Ti$_4$ZnCaO$_8$ (Amm2) by MACE-MPA-0 (machine-learned potential) -> lowest zone-center optical phonon frequency (negative if imaginary) 28.42 cm⁻¹
Co$_6$WTa (Pmm2), -2% biaxial strain parallel to (001) by DFT-r2SCAN -> net spin moment 0.44 μ_B/atom
Ru$_3$Mo$_2$Nb (P-6m2) by WC -> density of states N(E) averaged over approximately E$_F$ ± 0.2 eV 0.991 states/eV per atom
Au$_4$W (I4/m) by DFT-HSE06 -> formation energy per atom 0.52 eV atom⁻¹